{"compound": "gaseous AlF2I", "system": "name: difluoroiodoaluminium", "method": "binary-encounter-Bethe (BEB) theory on G0W0 levels//ωB97X-D3(BJ)", "remark": "not checked against measurements", "⟨σ_ion v⟩ for Maxwellian electrons at kT_e = 2 eV [m³/s]": 2.2e-16, "⟨σ_ion v⟩ for Maxwellian electrons at kT_e = 3 eV [m³/s]": 1.9e-15, "⟨σ_ion v⟩ for Maxwellian electrons at kT_e = 5 eV [m³/s]": 1.3e-14, "⟨σ_ion v⟩ for Maxwellian electrons at kT_e = 10 eV [m³/s]": 6.6e-14}
{"compound": "gaseous CrF3", "system": "name: chromium trifluoride", "method": "binary-encounter-Bethe (BEB) theory on G0W0 levels//ωB97X-D3(BJ)", "remark": "not checked against measurements", "⟨σ_ion v⟩ for Maxwellian electrons at kT_e = 2 eV [m³/s]": 3.1e-17, "⟨σ_ion v⟩ for Maxwellian electrons at kT_e = 3 eV [m³/s]": 4.3e-16, "⟨σ_ion v⟩ for Maxwellian electrons at kT_e = 5 eV [m³/s]": 4.3e-15, "⟨σ_ion v⟩ for Maxwellian electrons at kT_e = 10 eV [m³/s]": 3.1e-14}